| compound | space group | system | theory | result |
|---|---|---|---|---|
| Ga4BP5 | R3m | - | HSE12 | computed band gap 1.7 eV |
| ZrNbFe₂P₂ | Pmn2₁ | under +3% shear between [001] and [010] | r2SCAN meta-GGA | average nearest-neighbor distance ⟨dNN⟩ 2.364 Å; shortest Fe–X distance (X in the first shell) 2.220 Å; first-shell Fe bond distance (max.) 2.509 Å |
| TiPtS₂Se₂ | P-3m1 | - | r²SCAN+rVV10 | enthalpy of formation -1.0 eV atom⁻¹ |
| InAlO₃ | R3c | -1.5% biaxial strain in (0001), no Poisson relaxation | SCAN+rVV10 | computed band gap 3.2 eV |
| Ga5SeS4 | Immm | - | HSE06 hybrid DFT | DOS near EF (about ±0.2 eV) 0.341 states/eV per atom |
| TaMoCo₅Rh | P4/mmm | - | MACE-MPA-0 (machine-learned potential) | enthalpy of formation -0.2 eV atom⁻¹ |
| Sr2Zn3Ga4Si | P-4m2 | +1.6% biaxial strain in the (001) plane, other dimensions held | DFT (PBEsol) | average in-plane stress (tensile positive) 1.886 GPa |
| C4Br4S3 | P-1 | +0.75% biaxial strain in the (010) plane | HSE06+D3 | unit-cell parameter a 8.197 Å; b 8.315 Å; unit-cell parameter c 9.216 Å; theoretical density 2.767 g/cc; average nearest-neighbor distance ⟨dNN⟩ 1.706 Å; shortest Br–X distance (X in the first shell) 1.848 Å |
| Pt₂CuAl | Cmmm | - | DFT-LDA | atomic volume 13 Å³ per atom |
| Nb2MnFeIr2Al2 | P-4m2 | -0.75% biaxial strain in the (001) plane | HSE06 hybrid DFT | DOS near EF (about ±0.2 eV) 0.121 states/eV per atom; spin polarisation near the Fermi level 86.83 %; largest on-site spin moment 1.880 μ_B |
| Ba2InAsP | P21/m | at 0.5 GPa | r2SCAN meta-GGA | atomic volume 33 Å³ per atom |
| MnCoBi₃ | Cmmm | under +1.8% shear between [001] and [010] | PBEsol+DMFT | computed band gap 0.0 eV |